Calculated properties

a collision-limit estimate on ωB97M(2)//PBE0-D3(BJ) with Lindemann falloff predicts that the gas-phase reaction Ni(Me-amd)2 → Ni(CH3NCNCH3)(Me-amd) + CH3 (Me-amd: N,N'-dimethylacetamidinate) (remark: not checked against measurements) has a log10 of an upper bound on the rate constant in s⁻¹ at 300 °C, in 100 Pa of N<sub>2</sub> of -11.0. DD-PBE0 predicts that H interstitial defect in a low-density amorphous InGaZnO<sub>4</sub> network (4.75 g cm⁻³) (per-site values, averaged) (remark: a learned potential made the glass; not checked against measurements; leaves out levels buried in the valence band, so may be too shallow; some of its traps are shallow in r2SCAN, and may ionise in a larger cell) has a filled Kohn-Sham defect level relative to the conduction band minimum (charge -1, as a hydroxyl beside two trapped electrons) of -2.17 eV. r²SCAN+rVV10 predicts that one CH4 molecule in hydrogenated a-SiCN containing 39 atom % H (Si<sub>36</sub>N<sub>22</sub>C<sub>28</sub>H<sub>54</sub> supercell) (energetically preferred site in one glass model, centered 2.88 Å from the nearest atom of the unperturbed network, closest approach H–H at 2.37 Å, guest at rest) (remark: the glass is a bond-switching model) has a 13th highest harmonic vibrational wavenumber of the guest in the rigid glass of 90 cm^-1. DFT-PBEsol predicts that the band of the Hf-O stretch of OH bonded to Hf (one mode per cell) at the reacting site before the step O-H* + WF6 → O-WF5* + HF on hydroxylated m-HfO<sub>2</sub>(-111) (2.3 terminal OH and 2.3 μ-OH per nm²) (1.3 nm² supercell) has an average length of the bonds undergoing the stretching vibration of 2.049 Å. ωB97X-D3(BJ) predicts that gaseous GaEtCl2⁺ (doublet, cation of: dichloro(ethyl)gallium) has a vibrational zero-point energy of 1.786 eV. PBEsol ΔSCF on r²SCAN+rVV10 geometries gives an O atom (in a molecule with no bond to the surface; bonded to H and C; donating an H bond to O) of intact adsorbed CF3COOH on amorphous Al<sub>2</sub>O<sub>3</sub> with a surface OH density of 7.2 nm⁻² (adsorbed at an areal density of 0.90/nm²) (remark: its lab check passed, but had no case like this; one small patch, and a learned potential made the glass; the surface is metastable, as it has a lower form; at best metastable, as a reacted form is lower) an O 1s core-electron binding energy (CEBE) from the adsorbate-free substrate's vacuum level on a scale anchored to one measured line of 538.47 eV and an O 1s CLS relative to the substrate component of 2.43 eV. harmonic transition-state theory on optB88-vdW//rev-vdW-DF2 gives the reaction Al(CH3)ClF* → Al(CH3)F* + Cl* on Al-terminated γ-TiAl(110) (remark: the same calculation in rev-vdW-DF2 missed its lab check on barriers) a log10 of the forward rate coefficient in s⁻¹ at 200 °C of 10.1, a log10 of the forward rate coefficient in s⁻¹ at 300 °C of 10.5, a log10 of the forward rate coefficient in s⁻¹ at 400 °C of 10.9, a base-10 logarithm of the per-site reverse rate constant in s⁻¹ at 300 °C and unit coverages of 12.1 and a log10 of the reactive sticking coefficient at 300 °C of 0.0. DFT (LDA) gives Co-doped tetragonal (P42/nmc) HfO<sub>2</sub> with Co on 9.38% of cation sites and compensating vacancies on 4.69% of O sites (fully relaxed, single Hf<sub>29</sub>Co<sub>3</sub>O<sub>61</sub> SQS) (remark: not checked against measurements; the tetragonal cell is distorted, and is tetragonal only on average) a minimum pseudocubic lattice parameter of 5.009 Å, an intermediate pseudocubic lattice parameter of 5.029 Å and a largest pseudocubic lattice parameter of 5.044 Å.